Computed values

According to PBEsol, the band of the rock of CH3 bonded to N (the 2nd highest in wavenumber of 3 such; 3 modes per cell) at the reacting site after the step O-H* + HfCp(NMe2)3 → O-Hf(NMe2)3* + CpH on α-cristobalite SiO2(101) surface with 4.9 single silanol groups per nm² (1.6 nm² per periodic cell) (remark: not checked against measurements; the product may have lower forms; rough, from few k-points) has an infrared intensity (per cell, summed over both in-plane directions) of 37 km/mol.
According to PBEsol, the band of the symmetric C-H stretch of CH3 bonded to N (5 modes per cell) at the reacting site after the step HfCp(NMe2)3 → Hf(C5H5)(NMe2)2* + NMe2* on p(2×2) buckled-dimer reconstruction of clean Si(100) (1.2 nm² per periodic cell) (remark: not checked against measurements; the product may have lower forms; rough, from few k-points) has an infrared intensity (per cell, summed over both in-plane directions) of 130 km/mol.
According to r²SCAN+rVV10, the band of the bend of OH bonded to Ga and In (one mode per cell) at the reacting site after the step O-HfCl3* + H2O → O-HfCl2(OH)* + HCl (earlier: HfCl4 binds at O-H and loses Cl as HCl) on amorphous InGaZnO4 with 6.9 OH per nm² (1.2 nm² cell) (remark: not checked against measurements; one small patch, and a learned potential made the glass; other bonds also changed, which the equation doesn't show; the product may have lower forms) has an infrared intensity (per cell, field normal to the surface) of 0.0 km/mol.
At the PBEsol level, the band of the antisymmetric C-H stretch of CH3 bonded to N (the 2nd highest in wavenumber of 3 such; one mode per cell) at the reacting site after the step SiMe3(NMe2) → SiMe3* + NMe2* on bare (0001)-oriented β-Si3N4 surface (1.5 nm² per periodic cell) (remark: not checked against measurements; the product may have lower forms) shows an infrared intensity (per cell, field normal to the surface) of 2.0 km/mol.